First-principles data

crystal, space group, system, method, remark, result
KYO₂(112̄0), "P6₃/mmc, No. 194", film thickness 5.1 Å, HSE06 hybrid DFT, -, calculated minimum direct band gap 2.726 eV
TiCu2, Cmcm, "(100) surface, 15.7 Å film", HISS, -, WF 4.93 eV
SnTeS₄, "C2/m, No. 12", "two-dimensional (2D) nanosheet, number of layers: 1", rVV10, -, effective mass of electrons 0.46 m₀
ZrTiS₄, -, two-dimensional (2D) nanosheet, HSE12s, -, E_vac − E_CBM 5.50 eV
Cr3Si-type Nb₃Rh, -, "Ti dopant on a Nb site, 1 of 24 replaced", DFT-LDA, -, density of states within about 0.4 eV of the Fermi energy 0.910 states/eV per atom
Ga₈PAs₆Sb, "Pm, No. 6", "neutral vacancy on the Ga sublattice (site 3 of 8), 32-atom supercell, elemental reference states", PET-OMat-S (machine-learned potential), -, formation enthalpy 2.80 eV
Ta₆NbN₇, "Amm2, No. 38", "neutral vacancy on the N sublattice (site 4 of 4), 28-atom simulation cell", HISS, -, density of states within about 0.4 eV of the Fermi energy 0.179 states/eV per atom
YNiGeSi, "Cmcm, No. 63", -, DFT (PBEsol), -, volume 16.5 Å3/atom
Y4ZnAl3, P4/mmm, "(110) surface, 7.5 Å film", r²SCAN+SOC, -, surface formation energy 1.20 J m-2
K₂MnHgCl₆(110), "P1̄, No. 2", film thickness 14.4 Å, DFT (PBEsol), not the ground state, E_vac − E_CBM 4.18 eV
CuSbSe, Pnma, "neutral Sb-on-Se antisite, 24-atom cell, from the pure elements", DFT (PBEsol), -, formation enthalpy 0.88 eV
Zr₄Al(001), "I4/m, No. 87", film thickness 8.5 Å, optB88-vdW, doubtful: it includes the strain energy of another functional's geometry, surface formation energy 1.73 J m-2
TaNbC₂, "P31m, No. 157", "neutral Nb on the Ta site (3-fold site), 36-atom simulation cell", r²SCAN+SOC, -, density of states within about 0.4 eV of the Fermi energy 0.460 states/eV per atom
NaScAs₂O₇, "C2, No. 5", -, DFT-LDA, doubtful: it includes the strain energy of another functional's geometry, ΔHf -2.10 eV per atom
Pd₃Te, -, "(110)-cut slab, thickness ~14 Å, Zr replacing the outermost Pd atoms", HSE06 hybrid DFT, -, calculated VBM–CBM gap 0.00 eV
AuCuAl, Ama2, "neutral Cu vacancy, 36-atom cell", HISS, -, density of states within about 0.4 eV of the Fermi energy 0.209 states/eV per atom
ZrNbFeCo₃, "R3m, No. 160", -, PET-OMat-S (machine-learned potential), -, incompressibility 163 GPa
NiRu₂Cu₂Al₅, "Cm, No. 8", -, PBEsol+DMFT, -, largest lasting magnetic moment of any d shell in the paramagnetic regime 0.086 μB; largest instantaneous d-shell magnetic moment 1.390 μB; mass enhancement m*/m 1.129
Mo₂RhPt, "P4/mmm, No. 123", "neutral Pt on the Mo site, 32-atom simulation cell", HSE06 hybrid DFT, -, density of states within about 0.4 eV of the Fermi energy 0.540 states/eV per atom
PtAg5, P-62m, "(10-10) surface, 17.0 Å film", BEEF-vdW, -, WF 4.41 eV
ZrV₂Ru₃(110), "P4/mmm, No. 123", film thickness 6.3 Å, SevenNet-0 (machine-learned potential), -, surface formation energy 1.63 J m-2
MoCo₃Ni₄(100), "I4/mmm, No. 139", film thickness 3.5 Å, HSE06 hybrid DFT, -, density of states within about 0.2 eV of the Fermi energy 0.209 states/eV per atom; spin polarisation near the Fermi level 49.57 %; maximum site-projected spin moment 2.330 μB
Ga2GeO5, Cmcm, "(001) surface, 14.4 Å film", DFT (PBEsol), -, E_vac − E_CBM 4.60 eV
CrMoF₆, "R3̄, No. 148", "neutral Mo on the Cr site, 32-atom simulation cell", DFT-LDA, -, total spin moment per cell 24 μB; maximum site-projected spin moment 2.919 μB
Mg₃Pd₃In, "R3̄m, No. 166", "Fe dopant on a Pd site, 1 of 12 replaced", DFT-LDA, -, density of states within about 0.4 eV of the Fermi energy 0.430 states/eV per atom; spin polarisation near the Fermi level -19.79 %; total spin moment per cell 1.756 μB; maximum site-projected spin moment 2.170 μB
SrGaN(100), "P4/nmm, No. 129", film thickness 5.7 Å, HSE06 hybrid DFT, doubtful: this k-mesh is coarse for a metal, E_vac − E_CBM 3.17 eV
BaRh₂Zn, "R3̄m, No. 166", -, PET-OMat-S (machine-learned potential), -, elastic modulus C44 6.76 GPa; isotropic Poisson ratio (VRH) 0.346
Ca3PClI2, P4/mmm, -, HSE06 hybrid DFT, -, volume 31.6 Å3/atom
Mg₄PtSi₂, "R3̄m, No. 166", -, DFT (PBEsol), -, density of states within about 0.4 eV of the Fermi energy 0.348 states/eV per atom
Fe₂Pd₅Au, "Pbam, No. 55", -, DFT (PBEsol), -, lattice parameter a 5.454 angstrom; lattice parameter b 10.90 angstrom; c lattice constant 3.856 angstrom
Sr₄Au₆AlGa, "Fmm2, No. 42", -, r2SCAN meta-GGA, -, volume 25.4 Å3/atom
KGeVCl₆, "P312, No. 149", "neutral K self-interstitial, 27-atom supercell, elemental reference states", vdW-DF-C09, doubtful: it includes the strain energy of another functional's geometry, formation enthalpy -2.92 eV